DFT results

* Al₂CuGaIr₂Ti₃ (space group Amm2, No. 38), neutral Ga-on-Ir antisite defect, 27-atom cell, from the pure elements: GGA-PBEsol defect formation enthalpy ΔHf 1.39 eV
* AuSiV₆ (space group Pm3̄, No. 200), neutral Au-on-vanadium antisite defect, 32-atom cell, from the pure elements: MACE-MPA-0 (machine-learned potential) defect formation enthalpy ΔHf 0.97 eV
* Al₂GaInP₄ (space group I4̄, No. 82), neutral In interstitial, 32-atom cell, from the pure elements: PET-OMat-S (machine-learned potential) defect formation enthalpy ΔHf 4.13 eV
* Mg14YSn (space group P-6m2), neutral H interstitial, 32-atom cell, from the pure elements: r²SCAN defect formation enthalpy ΔHf -0.37 eV
* Bi₂GaZr₆ (space group P6̄2m, No. 189), neutral Zr-on-Bi antisite defect, 27-atom cell, from the pure elements: r²SCAN defect formation enthalpy ΔHf 3.20 eV
* Chevrel-phase Mo₆Se₈Y, neutral Mo-on-Se antisite defect (next to 4 Mo), 30-atom cell, from the pure elements: r²SCAN defect formation enthalpy ΔHf 4.46 eV
* In₂Pd₂Sc (space group P3̄m1, No. 164), neutral Pd-on-Sc antisite defect, 30-atom cell, from the pure elements: GGA-PBEsol defect formation enthalpy ΔHf 1.73 eV
* CaMg₄Sn₃ (space group P4/mmm, No. 123), neutral vacancy on the Mg sublattice, 32-atom cell, from the pure elements: GGA-PBEsol defect formation enthalpy ΔHf 0.69 eV
* CdZn3Se3Te (space group R3m), neutral Zn-on-Te antisite, 32-atom cell, from the pure elements: MACE-MPA-0+D3(BJ) (machine-learned potential) defect formation enthalpy ΔHf 2.61 eV
* P₂Rh₅Sc₂ (space group P4/mmm, No. 123), neutral Rh interstitial, 36-atom cell, from the pure elements: LAK (remark: doubtful: it includes the strain energy of another functional's geometry) defect formation enthalpy ΔHf 2.96 eV
* Mn₈Si (space group I4/mmm, No. 139), neutral vacancy on the Mn sublattice (next to 11 Mn and 1 Si), 27-atom cell, Mn-rich: r²SCAN (remark: doubtful: the cells may be in different spin or electronic states, so their differences needn't come from the stated change) defect formation enthalpy ΔHf -3.69 eV
* AlGe₂LaTi (space group I4̄m2, No. 119), neutral Al-on-La antisite defect, 25-atom cell, from the pure elements: r²SCAN defect formation enthalpy ΔHf 4.02 eV
* F₇FrTl₂ (space group Cmmm, No. 65), neutral vacancy on the F sublattice (5-fold site), 30-atom cell, from the pure elements: r2SCAN-L (remark: doubtful: it includes the strain energy of another functional's geometry) defect formation enthalpy ΔHf 2.79 eV
* CN₄Nb₃V₂ (space group P3m1, No. 156), neutral vacancy on the Nb sublattice (site 3 of 3), 40-atom cell, from the pure elements: r²SCAN defect formation enthalpy ΔHf 3.69 eV
* AgIn₂SnSr (space group I4mm, No. 107), neutral Sn-on-In antisite defect, 25-atom cell, from the pure elements: GGA-PBEsol defect formation enthalpy ΔHf 0.16 eV
* CoCNO₂H₅Cl₂ (space group C2/c, No. 15), neutral vacancy on the O sublattice, 48-atom cell, from the pure elements: r2SCAN+rVV10 (remark: doubtful) defect formation enthalpy ΔHf 4.26 eV
* AuO (space group C2/c, No. 15), neutral vacancy on the Au sublattice (next to 2 O), 32-atom cell, O-rich: HSE (remark: doubtful: it includes the strain energy of another functional's geometry) defect formation enthalpy ΔHf 0.56 eV
* LaNb2Ni9 (space group C2/m), neutral Nb vacancy, 36-atom cell, from the pure elements: GGA-PBEsol defect formation enthalpy ΔHf 2.27 eV
* BiHgPSr₂ (space group P2₁/m, No. 11), neutral vacancy on the Bi sublattice, 30-atom cell, from the pure elements: AM05 (remark: doubtful: it includes the strain energy of another functional's geometry) defect formation enthalpy ΔHf 2.14 eV
* molybdic oxide (MoO₃) (space group Pnna, No. 52), neutral interstitial Li atom, 32-atom cell, Mo-rich: PET-OMAD-S (machine-learned potential) defect formation enthalpy ΔHf -2.78 eV
* GaNb₄Se₂Te₆ (space group Imm2, No. 44), neutral Nb-on-Te antisite defect (site 2 of 3), 26-atom cell, from the pure elements: optB88-vdW (remark: doubtful: it includes the strain energy of another functional's geometry) defect formation enthalpy ΔHf 2.95 eV
* AlGaP₂ (space group P2₁/m, No. 11), neutral vacancy on the P sublattice (next to 1 Al, 2 Ga and 1 P), 32-atom cell, from the pure elements: BEEF-vdW (remark: doubtful: it includes the strain energy of another functional's geometry) defect formation enthalpy ΔHf 2.29 eV
* SrRh4Si3 (space group P4/mmm), neutral Si interstitial, 32-atom cell, from the pure elements: r²SCAN defect formation enthalpy ΔHf -1.03 eV
* Cl₆Cs₂KRh (space group Fm3̄m, No. 225), neutral vacancy on the Cs sublattice, 40-atom cell, from the pure elements: PET-OMat-S (machine-learned potential) defect formation enthalpy ΔHf 3.92 eV